Calculated properties

According to HSEsol, tetragonal SiS2 (I-42d) (-4.5% uniaxial strain along [100]) has a calculated minimum direct band gap of 3.831 eV.
According to HSE06@PBE, AgBiO2 (C2/m) has a calculated E_g of 2.23 eV.
At the PBE level, ordered PtGe0.25Si0.75 (Pm) shows a formation energy per atom of -0.61 eV atom⁻¹.
According to PBEsol, YScGa4N6 (Cm) has a calculated minimum direct band gap of 2.724 eV.
According to LAK, ordered Sn0.625Si0.375 (P3m1) ((0001)-plane biaxial strain: -1.5%) has a calculated E_g of 0.00 eV.
According to rev-vdW-DF2, H12CuSnN2O6 (P-1) ((100)-plane biaxial strain: +1.5%) has a maximum local spin moment of 0.574 Bohr magnetons, an energy relative to the unstrained structure of 0.549 meV atom⁻¹ and a direction-averaged in-plane stress σ_ip (positive for tension) of 1.235 GPa.
According to LDA, PbZnSe2 (P-6m2) (remark: doubtful: the gap is so narrow that the bands may be crossed or inverted) has a calculated E_g of 0.11 eV.
At the PBEsol level, ZrTiCN (P4/mmm) (remark: without LO-TO splitting) shows a highest optical phonon frequency at Γ of 639 cm⁻¹.
At the MACE-MPA-0+D3(BJ) (machine-learned potential) level, MgZn2O3 (P3m1) (-4.5% biaxial strain in the (10-10) plane) shows an energy relative to the unstrained structure of 25.17 meV atom⁻¹ and a direction-averaged in-plane stress σ_ip (positive for tension) of -7.176 GPa.
According to PBEsol, NbV3O8 (C2/m) has an a of 9.210 Å, a length of lattice vector b of 5.763 Å, a c-axis lattice parameter of 4.616 Å, a mass per unit volume of 5.065 g/cm3, an avg. NN distance r_NN of 1.937 Å and a ∠(a, c) of the conventional cell of 90.25 degrees.
According to PBE, Mn3Fe3Sn2N2 (P-4m2) (+1.6% biaxial strain in the (100) plane, other dimensions held) has a magnetic moment per atom of 1.19 μB per atom.
According to MACE-MPA-0 (machine-learned potential), FeRu (P4/nmm) (+1.5% biaxial strain in the (001) plane) has an energy relative to the unstrained structure of 4.233 meV atom⁻¹ and a direction-averaged in-plane stress σ_ip (positive for tension) of 3.490 GPa.